Computed values

formula; system; theory; remark; nearest Ni neighbor distance of the Ti solute [Å]; nearest Al neighbor distance of the Ti solute [Å]; Ti solute charge from Bader analysis [e]; Voronoi volume V_V of solute Ti [Å3]
Ti substituting for Al at the coincidence interface of NiAl(110) with two sheets of graphene; most stable site, one solute atom per 1.04 nm², matched at 9:20 surface cells, rotated by 30°, graphene strained by 0.8% and -1.2%; r2SCAN+rVV10; an idealized interface, with no sites tried inside the graphene; 2.38; 2.87; 1.40; 11.7